DFT results

1. YSc4GaN6 (P4mm, no. 99): PET-OMat-S (machine-learned potential) lowest optical phonon frequency at Γ (imaginary shown as negative) -165.3 cm⁻¹
2. CrMoO6 (P4/mmm, no. 123): PET-OMAD-S (machine-learned potential) lowest optical phonon frequency at Γ (imaginary shown as negative) -512.9 cm⁻¹
3. full-Heusler TiFe2Sn, -2.4% (001) biaxial strain: vdW-DF-cx (remark: doubtful: the pseudopotential, basis or grid may have caused an error) lowest optical phonon frequency at Γ (imaginary shown as negative) 210.8 cm⁻¹
4. Al2Nb (P6/mmm, no. 191), with the lattice vectors of Al2Mo: PBEsol lowest optical phonon frequency at Γ (imaginary shown as negative) 110.3 cm⁻¹
5. ordered InSe0.5S0.5 (R3m, no. 160), shear strain of +1.12% between the [1-100] and [0001] directions: PBE+D3(BJ) lowest optical phonon frequency at Γ (imaginary shown as negative) 40.87 cm⁻¹
6. W2Pt (Fm-3m, no. 225): PBEsol lowest optical phonon frequency at Γ (imaginary shown as negative) 133.8 cm⁻¹
7. YGa3Al2N6 (P3m1): PET-MAD-S 1.6 (machine-learned potential) lowest optical phonon frequency at Γ (imaginary shown as negative) 30.43 cm⁻¹
8. B2 LaMg, -1% (110) biaxial strain: PET-OMAD-S (machine-learned potential) lowest optical phonon frequency at Γ (imaginary shown as negative) 189.7 cm⁻¹
9. Th2Cu (I4/mcm, no. 140): SevenNet-0 (machine-learned potential) lowest optical phonon frequency at Γ (imaginary shown as negative) 48.67 cm⁻¹
10. Cd2SeTe (P3m1), +2.25% biaxial strain in the (0001) plane: PBE+D3 lowest optical phonon frequency at Γ (imaginary shown as negative) 26.22 cm⁻¹
11. Zr4VCr2N7 (C2/m, no. 12): MACE-MPA-0 (machine-learned potential) lowest optical phonon frequency at Γ (imaginary shown as negative) 107.0 cm⁻¹
12. TaAl (Cmmm, no. 65): PBEsol lowest optical phonon frequency at Γ (imaginary shown as negative) 169.2 cm⁻¹
13. ordered In0.2Ga0.6Al0.2P (Imm2, no. 44): SevenNet-0 (machine-learned potential) lowest optical phonon frequency at Γ (imaginary shown as negative) 57.04 cm⁻¹
14. magnesium silicon diphosphide (P3m1, no. 156), with the lattice vectors of MgSiAs2: PET-OMat-S (machine-learned potential) lowest optical phonon frequency at Γ (imaginary shown as negative) 115.8 cm⁻¹
15. LiCa3MgB3N6 (R-3m), +3.6% biaxial strain in the (0001) plane: PBEsol lowest optical phonon frequency at Γ (imaginary shown as negative) 87.59 cm⁻¹, mean clamped-ion dielectric constant 4.534, static refractive index n(0) averaged over directions 2.129, ne − no -0.034
16. Al3Sb2As (P3m1, no. 156): SevenNet-0 (machine-learned potential) lowest optical phonon frequency at Γ (imaginary shown as negative) 50.41 cm⁻¹